{"formula": "a shorted capacitor of tetragonal (P4mm) PbZr0.5Ti0.5O3 (001) between Pd(001) electrodes", "case": "16 cation planes thick, ending in (Zr,Ti)O2 below and PbO above, ordered alloy, fcc Pd strained to fit the film, single domain", "xc": "PBEsol on r²SCAN+rVV10 geometries", "remark": "not checked against measurements; an interface reacted", "energy per unit area for upward polarization relative to downward [J/m²]": -1.02}
{"formula": "amorphous In-Ga-Zn oxide (In:Ga:Zn = 4:1:1)", "case": "In atom (bonded to 5 O; 3.06 Å from the defect) at interstitial H (charge -1; as a hydroxyl; nearest metals Ga at 2.4 Å, In at 2.7 Å, In at 2.7 Å, In at 2.9 Å and In at 3.1 Å)", "xc": "LAK on r²SCAN geometries", "remark": "such values missed their lab check, which had only other elements; a learned potential made the glass; metals trap two of the electrons, and in HSE06 such forms are almost never as stable as charge +1; includes a lasting rearrangement of the glass", "indium-115 quadrupolar coupling C_Q [MHz]": -228}
{"formula": "hexafluoroacetylacetone (enol) adsorbed on Ge(100)-(2×1), with one OH and one H on each dimer, and every OH on the same side of the row", "case": "coverage 0.78 per nm², reacted: C5H3O3F6 (with OH from the surface, on Ge)", "xc": "ωB97M-V//r²SCAN+rVV10", "remark": "not checked against measurements; other products may be lower", "adsorption energy of the reacted state relative to the gas-phase molecule (negative if exothermic) [eV]": -1.08}
{"formula": "gas-phase reaction between RuF5 and CH3 yielding RuF4 and CH3F by abstraction", "xc": "PBE0-D3(BJ)//ωB97X-D3(BJ)", "remark": "the same calculation in ωB97M-V missed its lab check on activation energies", "activation enthalpy at 298 K (from separated reactants, quintet path) [kJ/mol]": -21.0}
{"formula": "an O vacancy near the interface of amorphous Al2O3 on ZnO(11-20)", "case": "5.3 Å into the amorphous Al2O3 from interface 1, at a site bonded to 3 Al", "xc": "r2SCAN", "remark": "one site in one model; one charge is only metastable; not converged with the cell's size; the same calculation in HSE06 missed its lab check", "trap energy ET − EV for the +1/0 transition, with respect to the ZnO valence band [eV]": 1.83}
{"formula": "isolated O adatom on Re(0001)", "xc": "transition-state theory on RPBE with r²SCAN+rVV10's prefactor", "remark": "the same calculation in r2SCAN+rVV10 missed its lab check on barriers", "surface-diffusion hop rate per path, lowest-barrier direction, 25 °C [s⁻¹]": 0.94, "surface-diffusion hop rate per path, lowest-barrier direction, 100 °C [s⁻¹]": 390, "surface-diffusion hop rate per path, lowest-barrier direction, 250 °C [s⁻¹]": 380000, "surface-diffusion hop rate per path, lowest-barrier direction, 400 °C [s⁻¹]": 1.8e+07}
{"formula": "trigonal Ta2N (ditantalum nitride)", "sg": "No. 162", "case": "Bi incorporated on the Ta sublattice", "xc": "RPBE on r²SCAN geometries", "remark": "not checked against measurements", "dissolution energy of Bi with elemental bulk Bi and Ta as reference states [eV]": 5.28}
{"formula": "α-cristobalite SiO2(101) with 4.9 single silanols per nm²", "case": "band of the bend of OH bonded to Si (mixed with the Si-O stretch of OH bonded to Si; motion of the slab's own bonds; the lower in wavenumber of 2 such; 2 modes per cell) at the reacting site before the step O-HfCl3* + glycol → O-HfCl2(OCH2CH2OH)* + HCl (earlier: HfCl4 binds at O-H and loses Cl as HCl), 1.6 nm² cell", "xc": "rev-vdW-DF2", "remark": "not checked against measurements; less sure, as it couples to atoms that were held", "infrared band strength per cell for out-of-plane polarisation [km/mol]": 50}
{"formula": "CH3CH2I* → C2H5* + I* on Cp-precovered Rh(111) (1.9 Cp/nm²)", "case": "cell cross-section 1.57 nm^2", "xc": "harmonic transition-state theory on rev-vdW-DF2", "remark": "this method missed its lab check on clean surfaces' barriers", "log10(k1/s⁻¹), forward step, T = 200 °C": 9.7, "log10(k1/s⁻¹), forward step, T = 300 °C": 10.3, "log10(k1/s⁻¹), forward step, T = 400 °C": 10.7, "300 °C reverse rate constant per site at unit coverages, log10(k/s⁻¹)": -1.6}
{"formula": "elementary step Ir(acac)(CO)2(ads) → Ir(CO)2(ads) + acac(ads) on NH-precovered Ir(211) (7.7 NH/nm²)", "case": "1.82 nm² cell, acac: acetylacetonate", "xc": "harmonic transition-state theory on r²SCAN+rVV10//rev-vdW-DF2", "remark": "the same calculation in rev-vdW-DF2 missed its lab check on clean surfaces' barriers; it may split as it lands; may be too fast, as any rise to the separated fragments isn't counted", "log10(k1/s⁻¹), forward step, T = 200 °C": 9.0, "log10(k1/s⁻¹), forward step, T = 300 °C": 9.7, "log10(k1/s⁻¹), forward step, T = 400 °C": 10.2}
{"formula": "thermal ALD of ZrSi2 on Si-terminated ZrSi2(021) (axes c < a < b) from Zr(CH3)2Cp2, then Si3H8", "case": "doses: 10 Pa for 2 s then 100 Pa for 10 s, with 5 s purges", "xc": "a mean-field microkinetic model on r²SCAN+rVV10//rev-vdW-DF2 (worse than guessing on published processes)", "remark": "this model missed its lab check; the model has no sink for the precursor's carbon, so any that stays limits growth; no growth of ZrSi2, with solid SiC favoured; that may be false, as this functional puts deposition too far uphill", "net Si GPC at 100 °C [atoms/nm²]": 0.00, "net Zr GPC at 100 °C [atoms/nm²]": 0.00, "net Si GPC at 200 °C [atoms/nm²]": 0.00, "net Zr GPC at 200 °C [atoms/nm²]": 0.00, "net Si GPC at 300 °C [atoms/nm²]": 0.00, "net Zr GPC at 300 °C [atoms/nm²]": 0.00}
{"formula": "reaction of the HF2⁻ anion with Hf(OH)3–OHf(OH)3 (model compound for HfO2) that cleaves the Hf–O linkage in water", "case": "6 additional explicit water molecules, 1 M etchant, pathway in which the metal first binds the incoming group", "xc": "LC-ωPBE-D3(BJ)/SMD//B3LYP-D4", "remark": "this method missed its lab check; the metal has fewer neighbors than in many solids, so may react far more easily than its film; the metal may hold too few waters; ωB97M-V's barriers on metals are below measured ones; forms with a further bridge, which can be much lower, were left out", "maximum Gibbs energy rise from the reactants or any minimum to a later transition state at 25 °C [kJ mol⁻¹]": 57.5, "common logarithm of the transition-state theory (TST) rate per bond per second in 1 molar etchant at 25 °C": 2.7}
{"formula": "reaction Al(Me-amd)Cl* → AlCl* + Me-amd* on Al-terminated Ni2Al3(10-11)", "case": "Me-amd: N,N'-dimethylacetamidinate", "xc": "RPBE//rev-vdW-DF2", "remark": "this method puts whole depositions too far uphill", "ΔEr (each adsorbed species calculated separately) [eV]": -0.53}
{"formula": "CH2 adsorbed on Ru(0001) in the presence of 1.3 preadsorbed ethylbenzene molecules per nm²", "case": "1.59 nm² cell, PhEt: ethylbenzene", "xc": "rev-vdW-DF2", "net Bader charge of the adsorbate [e]": -0.49, "adsorption-induced work function change [eV]": -0.10, "wavenumber of the stiffest harmonic adsorbate mode [cm-1]": 2936}
{"formula": "non-crystalline In–Ga–Zn oxide with [In]:[Ga]:[Zn] = 5:1:3", "case": "O atom (bonded to 1 Ga and 2 Zn; to 1 In, 1 Ga and 1 Zn without the defect; 2.76 Å from the defect) at interstitial H (charge -1; as H on metal; nearest metals Zn at 1.7 Å, In at 1.9 Å, Zn at 2.6 Å, In at 3.2 Å and In at 3.3 Å)", "xc": "r2SCAN", "remark": "such values missed their lab check; a learned potential made the glass; usually not the lowest form at this charge; includes a lasting rearrangement of the glass", "¹⁷O quadrupole coupling constant (C_Q) [MHz]": 4.45, "EFG asymmetry parameter η": 0.87}
{"formula": "CoH(PF3)4 on the Si-terminated (111) surface of CoSi2 precovered with 5.4 Cl/nm²", "case": "cell cross-section 1.49 nm^2", "xc": "r²SCAN+rVV10//rev-vdW-DF2", "remark": "the same calculation in rev-vdW-DF2 missed its lab check on clean surfaces", "binding energy to the surface (negative if bound) [eV]": -0.85, "ΔE_ads relative to the clean surface (positive = weaker adsorption) [eV]": -0.24}
{"formula": "OH-terminated m-HfO2(001) (7.6 bridging OH nm⁻²)", "case": "B atom (bonded to 3 Cl, and to O of the surface) of intact adsorbed BCl3, surface concentration Γ = 0.95 nm⁻²", "xc": "r²SCAN ΔSCF on r²SCAN+rVV10 geometries", "remark": "its lab check passed, but had no case like this", "BE(B 1s) relative to E_vac of the surface prior to adsorption (single-line experimental calibration) [eV]": 197.98}
{"formula": "fluorinated α-Al2O3(0001) slab, 5.1 F nm⁻² terminal and 5.1 F nm⁻² bridging", "case": "recoil ejection of O from the surface, O atom 2.37 Å below the topmost atom, with 3 O-Al bonds to the surface, recoil along the outward surface normal, 1.37 nm² cell, 0 K", "xc": "r²SCAN molecular dynamics", "remark": "not checked against measurements; it probably has to squeeze past another atom; from the kinematics of one elastic head-on hit from behind, so not a sputtering threshold", "E_min for He ions to deliver the threshold recoil [eV]": 21.0, "E_min for Ne ions to deliver the threshold recoil [eV]": 13.6, "E_min for Ar ions to deliver the threshold recoil [eV]": 16.5, "E_min for Kr ions to deliver the threshold recoil [eV]": 25.0, "E_min for Xe ions to deliver the threshold recoil [eV]": 34.8, "critical electron-beam energy for recoil ejection [keV]": 90.2}
{"formula": "monoclinic zirconia", "sg": "No. 14", "case": "La incorporated on the Zr sublattice adjacent to Ta incorporated on the Zr sublattice, charge -1, spin 1/2, about C1 symmetry, nucleus: La with 7 O at 2.27 to 2.46 Å, part of the defect, 3.38 Å from the atom with the most spin", "xc": "DD-PBE0 on HSE06 geometries", "remark": "hardly checked against measurements for such a metal; the isotropic part lacks core polarization", "¹³⁹La isotropic hyperfine coupling constant [MHz]": 0.47, "axial component T of the ¹³⁹La A-tensor (A∥ = a_iso + 2T) [MHz]": 0.59}
{"formula": "zinc-blende ZnTe", "case": "O incorporated on the Te sublattice, neutral, O relaxed off-center, defect concentration 1 × 10²⁰ cm⁻³, 300 K, RTA", "xc": "PBEsol (partly with r²SCAN force constants) + T-matrix and Boltzmann transport", "remark": "the same calculation in r2SCAN missed its lab check", "phonon frequency f_50 at 50% of the accumulated κph [THz]": 0.86, "MFP at the 50% point of the phonon thermal conductivity accumulation function [nm]": 130}
{"formula": "a Si vacancy near the interface of SiO2 on 4H-SiC(1-100)", "case": "1.0 Å into the 4H-SiC from interface 1, at a site bonded to 3 C + 1 O", "xc": "HISS", "remark": "one site in one model; one charge is only metastable; the defect moves or rebonds away from this site; includes a wider rearrangement of the stack; its rebonding leaves an atom further out short of a bond; the same calculation in HSE06 missed its lab check", "Et − Ev (-1/-4), 4H-SiC [eV]": 4.05}
{"formula": "OH⁻-induced rupture of the Si–F bond of Si(OH)3-F in aqueous media", "case": "with 6 extra explicit water molecules and 1 M etchant, via an associative route other than the lowest route identified", "xc": "PBE0-D3(BJ)/SMD//B3LYP-D4", "remark": "this method missed its lab check", "maximum Gibbs energy rise from the reactants or any minimum to a later transition state at 25 °C [kJ mol⁻¹]": 62.0}
{"formula": "a shorted capacitor of polar (Pca21) HfO2 (001) between Mo(110) electrodes", "case": "8 cation planes thick, bcc Mo strained to fit the film, abrupt single-domain model, polarization counted from cubic fluorite, with 1/2 O removed for each outermost cation at its top interface, polarized away from the top interface", "xc": "RPBE on r²SCAN+rVV10 geometries", "remark": "not checked against measurements", "ΔΦBn (top interface, vs. stoichiometric interface) [eV]": -0.22}
{"formula": "reaction MoH2Cp2* → MoH2(cyclo[CCHCHCHCH])(Cp)* + H* on Mo(321) precovered with 1.8 (Cp) per nm²", "case": "cell cross-section 1.67 nm^2", "xc": "RPBE//rev-vdW-DF2", "remark": "an adsorbate's ring lies on the surface, and has nearly left its metal; an adsorbed state may be short-lived; it may split as it lands", "forward barrier Ea,fwd, referenced to the adsorbed reactant [eV]": 0.80}